* BeCd3S4 in I-42m, No. 121: r2SCAN meta-GGA proportion of the positive part of the thermal expansion coefficient α at 300 K cancelled by phonons with Grüneisen parameter γ < 0, from the r2SCAN functional 18 %, orientationally averaged coefficient of linear thermal expansion α_L at 300 K from fully quasiharmonic r²SCAN calculations 6.2 ppm/K, abs(mean α_L − 17 × 10⁻⁶/K) at 300 K (r²SCAN) 10.99 ppm/K
* InNaS2 in I-42d, No. 122: r2SCAN+rVV10 magnetization M 0.00 μB per atom